Simulation summary

| formula | symmetry | system | functional | remark | result |
|---|---|---|---|---|---|
| reaction Al(EtCp)Cl2* → AlCl2* + (EtCp)* on Al-terminated NiAl(100) | - | - | rev-vdW-DF2 | - | Al-C bond length in the transition state (breaking bond) 2.67 Å; transition-state imaginary-mode wavenumber with immobile slab atoms, sign dropped 72 cm⁻¹; net Bader charge of the adsorbate at the transition state -2.81 e; zero-point energy correction to the forward activation energy -0.01 eV |
| amorphous indium gallium zinc oxide with an atomic ratio of In:Ga:Zn = 1:1:2 | - | Ga atom (bonded to 4 O; 3.44 Å from the defect) at interstitial H (charge -1; as a hydroxyl; nearest metals Ga at 2.3 Å, Zn at 2.4 Å, In at 3.0 Å, Ga at 3.1 Å and In at 3.1 Å) | DFT (r2SCAN) | not checked against measurements; a learned potential made the glass; it may ionize in a larger cell; metals trap two of the electrons, and in HSE06 such forms are almost never as stable as charge +1; without the cell's charged background, about 0.2 eV higher per unit of positive charge; with the core hole its sign may differ | initial-state Ga 1s core-level binding energy shift relative to the Ga average in the defect-free film 0.17 eV; initial-state Ga 1s core-level shift (CLS) from the same atom's binding energy in the pristine structure -0.12 eV |
| c-silicon | - | substitutional oxygen impurity, spin state with total moment 1 μB for defect charge +1 and 0 μB for defect charge 0 | hybrid DFT (HSE06) | it has rearranged away from the named sites | ΔQ (+1/0) 5.69 amu^½ Å; peak atomic displacement for the +1/0 charge-state pair 0.68 Å |
| α-quartz silica | - | sodium–aluminum complex (Na_{i}–Al_{Si}), ground-state configuration in each charge state | DD-r²SCAN | not checked against measurements | defect relaxation volume for q = 0 25.8 Å3; rate of change of formation energy with (001) in-plane biaxial tensile strain at charge 0 -135 meV/%; dE_f/dε for uniaxial stress ∥ [100] (ε > 0 in tension, q = 0, min. over orientations) -85 meV/%; highest slope of formation energy vs. tensile strain among defect orientations, uniaxial stress along [100], charge 0 -40 meV/% |
| bilayer of a-HfO2 on top of a-In3GaZn2O8 | - | O atom (bonded to 2 Hf at 1.97 to 2.03 Å and 1 Zn at 2.16 Å; 5.2 Å from the defect's centre; 1.3 Å into the amorphous HfO2 from the interface) at an O vacancy with added 2 H (charge +2; 0.4 Å into the amorphous In3GaZn2O8 from the interface) in a stack | PBEsol ΔSCF on HSE06 geometries | atoms' shifts narrowly missed their lab check; one small model of the interface | ΔEB(O 1s) relative to the same atom in the defect-free system 0.44 eV; initial-state component of the O 1s CLS vs. the same atom in the defect-free cell 0.44 eV; final-state component of the O 1s CLS vs. the same atom in the defect-free cell 0.00 eV |
| fluorinated β-Ga2O3(010) with 11.6×10¹⁴ F/cm² | - | ligand transfer F* + CH3COCl → Cl* + CH3COF, which hands Cl to a top Ga atom (originally bonded to 3 F and 2 O), 1.37 nm² slab cell | RPBE//r²SCAN+rVV10 | not checked against measurements; the surface is metastable, as it has a lower form | energy of the lowest-energy bound state located relative to the separated reactants -0.38 eV |
| gas-phase dissociative ionization e⁻ + Zr(GeH3)(NMe2)3 → Zr(NMe2)3 + GeH3⁺ + 2 e⁻ | - | - | PBE0-D3(BJ)//ωB97X-D3(BJ) | not checked against measurements | thermochemical onset at 0 K 10.89 eV |
| AlAs(110), otherwise clean | - | reaction Cl* + H* → HCl(g) (recombinative desorption) at two bonded surface atoms (Al-Cl and As-H), A_cell = 1.36 nm² | r²SCAN+rVV10 | its k-points omit Γ, so the gap may be too wide | pre-reaction HOMO level of the slab relative to E_vac -5.97 eV; E_LUMO of the slab vs. vacuum (before the step) -4.06 eV; E_HOMO (slab, vs. vacuum, after reaction, any gas product removed) -5.81 eV |
| the gas-phase protolysis WO(NH2)2Cl2 + NH3 → WO(NH2)3Cl + HCl | - | - | transition-state theory with Eckart tunneling on PW6B95-D3(BJ)//ωB97X-D3(BJ) | the same calculation in ωB97M-V missed its lab check on rates | log10 k_HPL at 100 °C (k in cm³/molecule/s) -19.4; log10 k_HPL at 200 °C (k in cm³/molecule/s) -18.2; log10 k_HPL at 300 °C (k in cm³/molecule/s) -17.3; log10 k_HPL at 400 °C (k in cm³/molecule/s) -16.7 |
| reaction Ir(C2H4)2(Cp)* → Ir(cyclo[CCHCHCHCH])(C2H4)2* + H* on Ir(211) precovered with 7.7 NH per nm² | - | slab cell with a surface area of 1.82 nm² | RPBE//rev-vdW-DF2 | it binds differently on the clean surface; the top lies below the separated reactants or products | ΔETS relative to the clean surface (gas-phase reference for both) 2.27 eV |
| otherwise H-terminated 4H-SiC(0001) with bilayer steps | - | reaction SiH2Cl* + H* → SiH2* + HCl(g) (elimination from an adsorbed fragment; the group's Cl leaves with the other site's H, and its Si atom bonds to that site) at an atom of a step's edge and a top atom bonded to it (C-SiH2Cl and Si-H), in-plane supercell area 2.62 nm² | transition-state theory on r²SCAN+rVV10 | not checked against measurements; the reference surface relaxed to a lower form | decadic logarithm of the kinetic constant for passing over the barrier, k in s⁻¹, at 1100 °C 4.0; decadic logarithm of the kinetic constant for passing over the barrier, k in s⁻¹, at 1350 °C 5.6; decadic logarithm of the kinetic constant for passing over the barrier, k in s⁻¹, at 1600 °C 6.8 |
| m-hafnium oxide | - | vacancy–niobium complex (V_{O}–Nb_{Hf}), charge -3, spin 1, on the O site with 3 Hf at a mean 2.08 Å, about C1 symmetry, nucleus: O with 2 Hf at 1.99 to 2.06 Å and 1 Nb at 2.10 Å, 2.1 Å from the atom with the most spin | r²SCAN on HSE06 geometries | the ground state is unsure | nuclear quadrupole coupling constant of ¹⁷O -1.08 MHz; site spin magnetisation (Voronoi-cell integration) 0.081 electrons |
| a single Hf adatom on monolayer MoTe2 | - | - | r²SCAN+rVV10 | the adatom is metastable, as it's lower once it enters or rearranges the surface | minimum adatom–Te distance in the ground-state adsorption geometry 2.75 Å; height above the topmost atom of the clean surface at the most stable adsorption site 1.78 Å; Bader charge at the most stable site 0.88 e; adatom local spin magnetic moment, magnitude, by Hirshfeld analysis at the energetically most favourable site 1.99 Bohr magnetons |
| scandium trialuminide (Al3Sc) | No. 221 | Nb randomly substituted for Sc, c = 2.9/100 per lattice site, or 12% relative to Sc sites only, static ions, directional average | PBEsol + Kubo-Greenwood | the extrapolation to zero broadening is over 20% unsure | ρ0 15.1 uOhm cm; ρ_res/c (c = defect concentration) 5.2 μΩ cm per % of sites |
| amorphous indium gallium zinc oxide with an atomic ratio of In:Ga:Zn = 2:1:2 | - | Zn atom (with a share of the trapped electrons; neighbours O at 1.94, 1.99 and 2.09 Å; nearest metal Ga at 2.45 Å; 1.84 Å from the defect) at an O vacancy (charge 0; the missing O was bonded to 1 In, 1 Ga and 1 Zn; nearest metals Ga at 1.7 Å, Zn at 1.8 Å, Zn at 2.6 Å, In at 2.9 Å and Ga at 3.7 Å) | DFT (r2SCAN) | such values missed their lab check; a learned potential made the glass; the sign means little, as η is near 1 | ⁶⁷Zn quadrupolar coupling constant C_Q 16.2 MHz; quadrupolar asymmetry parameter ηQ 0.89 |
| Mo-site Al substitution at the coincidence interface joining tetragonal MoSi2(110) to Ti(0001) | - | one solute atom per 0.71 nm², with Ti strained 2.8% and 2.5% to fit a 4:9 surface-cell match at 0.1° rotation | DFT (r2SCAN) | not checked against measurements; an idealized interface, with no sites tried inside the Ti; the conductor would break within itself first | FS segregation energy from bulk MoSi2 substitution to the Ti fracture surface (negative = bound) -2.03 eV |